First-principles data

According to r²SCAN, La3CuO(010) (Cmcm, #63) has a surface energy per unit area of 0.6 J/m^2. According to r²SCAN, Fe2Co (P4/mmm, #123) has an elastic shear modulus of 102 GPa and a Young's modulus (Y) of 260 GPa. According to vdW-DF3-opt2, tungsten sulfide selenide (Pm, #6) has a ρ of 8.49 g/cm³ and an energy above the convex hull of competing phases of 4 meV atom⁻¹. At the r²SCAN level, PdAsTe (P213) shows a total magnetic moment per atom of 0.0 μB per atom. At the r²SCAN level, TiMnP (Pnma, #62) shows a volume per atom of 13 Å³/atom. At the r²SCAN level, hafnium digermanide (Fddd, #70) shows an elastic shear modulus of 87 GPa and a Young's modulus (Y) of 211 GPa. According to r²SCAN, Ta4W4CuHg (C2/m, #12) has a formation energy per atom of 0.0 eV atom⁻¹. At the r²SCAN level, Pt5In3(221) (Cmmm, #65) shows a vacuum work function of 4.8 eV. According to r²SCAN, La2Hf2O5S2 (I4/mmm, #139) has an elastic shear modulus of 57 GPa and a Young's modulus (Y) of 150 GPa. At the r²SCAN+rVV10 level, CsLi11TaSb3S16 (P-1) shows a volume per atom of 23 Å³/atom. According to r²SCAN, Y4Ru3Pt9 (Pm-3m, #221) (remark: the magnetic order is undecided) has a maximum on-site magnetic moment of 0.42 μB, a magnetization of 0.00 T, a magnitude of the spin polarization at the Fermi level of 0.00 % and a ferromagnetic stabilization energy relative to the lowest competing magnetic order of -3 meV per magnetic atom. At the r²SCAN level, Pd13Be11Ga2 (Cmmm, #65) shows a formation energy per atom of -0.6 eV atom⁻¹. According to HSE, gadolinium titanate pyrochlore has a calculated min. direct gap of 4.49 eV. Experimentally, Gd2Ti2O7 (Fd-3m) has a band gap of 3.5 eV (cubic pyrochlore). According to r²SCAN, Ti3B27O9N25 (P1, #1) has a volume per atom of 10 Å³/atom. At the r²SCAN+rVV10 level, Gd3Sc2Al3O12 (Ia-3d) shows a formation energy per atom of -3.7 eV atom⁻¹. At the r²SCAN level, TlScTeO6 (P321, #150) shows a bulk elastic modulus of 148 GPa. At the r²SCAN+rVV10 level, zinc-blende beryllium monosulfide shows a total magnetic moment per atom of 0.0 μB per atom. At the r²SCAN+rVV10 level, B2SO6 (I-42m, #121) shows a total magnetic moment per atom of 0.0 μB per atom. At the r²SCAN level, the (010) surface of Pr3Ta3N8 (P21/c) shows a surface energy per unit area of 1.4 J/m^2. According to r²SCAN, MgTa2O6 (Pbcn) has a formation energy per atom of -3.1 eV atom⁻¹. At the HSE level, AlSi12C12NH (P-3m1, #164) shows a calculated band gap Eg of 0.9 eV. According to r²SCAN+rVV10, YBi2Cu2O4 (I4/mmm, #139) has a total magnetic moment per atom of 0.0 μB per atom. At the r²SCAN level, V3Mn5Si16(132) (C2/m, #12) shows a surface energy per unit area of 1.9 J/m^2. According to r²SCAN, Zr13C8Se8 (R-3m, #166) (remark: with most of the surface rearranged) has a Wulff-averaged surface energy of 0.95 J/m^2, a surface area fraction of the dominant form on the equilibrium crystal shape of 54 %, a Wulff shape flatness of 1.39, an equilibrium crystal shape (ECS) elongation of 1, an ECS sphericity of 0.87 and an E_f of a 5 nm nanoparticle of -1.114 eV atom⁻¹. According to r²SCAN+U, Ba4La2Fe3CrO12F2 (Pmma, #51) has a maximum on-site magnetic moment of 3.92 μB and a magnetization of 0.00 T. According to r²SCAN, LaNiGa2(110) (Cmcm, #63) (spin polarization neglected) has a surface energy per unit area of 1.2 J/m^2. According to r²SCAN+rVV10, In13N8 (R3m, #160) has a calculated band gap Eg of 0.0 eV. According to the study of doping limits (r²SCAN, against HSE06's band edges), Cd8SnSi3O16 (C222, #21) has a p-type Fermi-level pinning energy above the valence-band maximum of 1.41 eV and an n-type Fermi-level pinning position below the conduction band edge of -1.05 eV. According to r²SCAN, ScMoGe(001) (Pnma, #62) has a surface energy per unit area of 2.1 J/m^2. According to r²SCAN+rVV10, BaB2S (P4/nmm, #129) has an elastic shear modulus of 39 GPa and a Young's modulus (Y) of 99 GPa. According to HSE, Zn15PtHf16O48 (P1) has a formation energy per atom of -2.7 eV atom⁻¹. According to r²SCAN+U, Ti2TcO6 (P42/mnm) has a bulk elastic modulus of 240 GPa.